First-principles data

Cd5Zn3S3Se5 (P3m1, #156); SOGGA (remark: doubtful: it includes the strain energy of another functional's geometry); formation energy -0.53 eV per atom
TaNb3Ru5Co (Cm, #8); GAM (remark: doubtful: it includes the strain energy of another functional's geometry); formation energy -0.17 eV per atom
CaMgSn2O6 (R3, #146); vdW-DF-C09; formation energy -2.37 eV per atom
Mn4AlZn3 (I4/mmm); SOGGA (remark: doubtful: it includes the strain energy of another functional's geometry); formation energy 0.04 eV per atom
NbMo3Co4Si4 (Pm, #6); PET-OMat-S (machine-learned potential); formation energy -0.56 eV per atom
La4RuZn2 (C2/m); hybrid DFT (HSE06) (remark: doubtful: it includes the strain energy of another functional's geometry); formation energy -0.29 eV per atom
CsAsF4 (C2, #5); DFT (r2SCAN); formation energy -2.58 eV per atom
HgZn4S3Te2 (R3m, #160); DFT (PBEsol); formation energy -0.46 eV per atom